Simulation summary

When HfCl4 adsorbed on a full inhibitor layer of octylphosphonic acid (bound by OctPO3H2 → PC8H18O3* + ½ H2; 5.4 per nm²) on clean Cu(111) (1.48 nm² supercell) is calculated with r²SCAN+rVV10 (remark: not checked against measurements), the E_ads of the molecule (negative = bound) is -0.34 eV.
We ran rev-vdW-DF2//r²SCAN+rVV10 on bis(cyclopentadienyl)ruthenium adsorbed on HfO2(-111) (monoclinic, hydroxylated, terminal OH 2.3/nm², bridging OH 2.3/nm²) (1.31 nm² supercell) (remark: not checked against measurements; the reference surface relaxed to a lower form) and found that its E_ads of the molecule (negative = bound) is -0.65 eV.
We ran transition-state theory on optB88-vdW//r²SCAN+rVV10 on the reaction AlCl3 → AlCl2* + Cl* at a full inhibitor layer of butanethiol (bound by BuSH → C4H9S* + ½ H2; 6.1 per nm²), less one molecule per cell, on clean W(110) (A = 1.48 nm², P = 10 Pa) (remark: not checked against measurements; from a constrained structure, not a true saddle; the inhibitors move aside, over an unknown barrier; the rate leaves out the wait in a deeper state, so may be far too fast; the reference layer relaxed to a lower form; the top may be a constrained point on the way into the layer; with estimated vibrations) and found that its lg(k/s⁻¹) for the reaction starting from the adsorbed state, 250 °C is 3.8.
We ran transition-state theory on rev-vdW-DF2//r²SCAN+rVV10 on dicarbonyl(cyclopentadienyl)(ethyl)ruthenium adsorbed on a full inhibitor layer of aniline (bound by aniline → C6H6N* + ½ H2; 4.5 per nm²), less one molecule per cell, on TiN(100) (clean surface) (1.78 nm² supercell) (remark: not checked against measurements; with estimated vibrations) and found that its log10(k_des/s⁻¹) for molecular desorption at 150 °C is 11.8.